{"formula": "Mg8Pt2Ge", "sg": "C2/m", "xc": "r2SCAN", "formation energy [eV per atom]": -0.49}
{"formula": "Rb3Bi2ScSe6", "sg": "C2/m", "xc": "r²SCAN+rVV10", "formation energy [eV per atom]": -1.23}
{"formula": "Y6As5", "sg": "C2/m", "xc": "r²SCAN+rVV10", "formation energy [eV per atom]": -1.64}
{"formula": "KTe2I8", "sg": "C2/m", "xc": "r²SCAN+rVV10", "formation energy [eV per atom]": -0.39}